First-principles data

Task: estimate the PET-MAD-S 1.6 (machine-learned potential) result for KBrF2 in P63/mmc.
Answer: lowest ω_opt(Γ) (< 0 if imaginary) -27.89 cm⁻¹

Q: What does PET-OMat-S (machine-learned potential) give for Cs2MoF5 in P4/mmm (+1.5% biaxial strain in the (001) plane, other dimensions held) (remark: not the ground state)?
A: The lowest ω_opt(Γ) (< 0 if imaginary) is 30.97 cm⁻¹.

Task: estimate the DFT (PBEsol) result for scheelite LuNbO4 (remark: doubtful).
Answer: electron effective mass 2.12 m₀

Q: What does PET-OMat-S (machine-learned potential) give for MnCN2 in P-6m2?
A: The bulk modulus is 116 GPa.

Q: What does MS1 give for CaZn3 in Pm-3m?
A: The V/N is 20.3 Å^3/atom.

Task: estimate the HSE06+BSE result for Ba3HfTiSnO9 in P3m1.
Answer: Eb^exc of the direct-exciton ground state 1.011 eV, lowest optically allowed excitonic transition energy 3.990 eV and refractive index n at 589 nm with electron-hole interaction 2.181

Task: estimate the hybrid DFT (HSE06) result for Zn5Se3STe in Cm (+1% biaxial strain in the (001) plane).
Answer: calculated energy gap 2.01 eV

Task: estimate the DFT (r2SCAN) result for Pb2AlNbO6 in Fm-3m (remark: without LO-TO splitting).
Answer: top zone-centre optical mode 814 cm⁻¹

Task: estimate the DFT (PBEsol) result for Sr2CdP2 in P3m1.
Answer: Voigt–Reuss–Hill shear modulus 22.49 GPa, E_VRH 56.53 GPa, elastic stiffness c11 89.22 GPa, elastic stiffness c12 32.21 GPa and elastic stiffness c13 25.64 GPa

Task: estimate the hybrid DFT (HSE06) result for TiSi2C3 in I-4m2 (+1.5% uniaxial strain along [001]).
Answer: calculated minimum direct energy gap 1.703 eV

Task: estimate the DFT (r2SCAN) result for ordered Sb2Se0.5Te2.5 in C2/m.
Answer: formation energy per atom -0.09 eV/atom

Q: What does hybrid DFT (HSE06) give for Pt2MgGa in P4/mmm?
A: The DOS within ~0.2 eV of EF is 0.209 states/eV per atom, the average Fermi velocity is 9.419 10⁵ m/s, the Voigt–Reuss–Hill shear modulus is 64.87 GPa, the E_VRH is 171.0 GPa, the elastic stiffness c11 is 257.1 GPa and the elastic stiffness c12 is 72.10 GPa.

Task: estimate the PBEsol+DMFT result for GeRu2O6 in P-31m (on the lattice of PbRu2O6).
Answer: largest paramagnetic-state d-shell local moment at long times 1.219 Bohr magnetons and max. d-shell μ_inst 2.010 Bohr magnetons

Task: estimate the EAM (force field) result for TiTa4Mo in C2/m (-0.75% uniaxial strain along [100]) (remark: without LO-TO splitting).
Answer: top zone-centre optical mode 241 cm⁻¹

Task: estimate the DFT (LDA) result for Cs2ZnO2 in I4/mmm.
Answer: formation energy per atom -1.50 eV/atom

Q: What does DFT (PBEsol) give for Bi6WO12 in R-3 (+4.5% shear strain between [1-100] and [11-20]) (remark: without LO-TO splitting)?
A: The top zone-centre optical mode is 784 cm⁻¹.

Q: What does DFT (PBEsol) give for NbCr2C2 in R-3m (-0.75% uniaxial strain along [1-100])?
A: The V/N is 10.3 Å^3/atom.

Q: What does DFT (r2SCAN) give for VRuTaO6 in P42nm (remark: doubtful)?
A: The formation energy per atom is -2.34 eV/atom.

Q: What does GFN1-xTB (tight binding) give for Mo2WSe6 in Cm (at 0.5 GPa) (remark: doubtful: it relaxed to a cell whose proportions differ from the given one's by over 8%)?
A: The lowest ω_opt(Γ) (< 0 if imaginary) is 83.65 cm⁻¹.

Task: estimate the rVV10 result for Hf2SnSSe5 in Cm (+3% uniaxial strain along [010], other dimensions held).
Answer: calculated energy gap 0.00 eV

Task: estimate the rVV10 result for Nb2CdCl6 in C2/m.
Answer: Nb-site bond length averaged over the 6 nearest neighbours 2.559 angstrom

Task: estimate the PET-OMat-S (machine-learned potential) result for Ce3Tl3Se2STe3 in Cm (remark: without LO-TO splitting).
Answer: top zone-centre optical mode 189 cm⁻¹

Q: What does DFT (PBEsol) give for antiperovskite Mg3NAs in Pm-3m?
A: The calculated energy gap is 1.45 eV.

Q: What does r²SCAN+D3(BJ) give for Zr2Sn2PtS10 in P-3m1 (at 0.5 GPa)?
A: The lowest ω_opt(Γ) (< 0 if imaginary) is 17.05 cm⁻¹.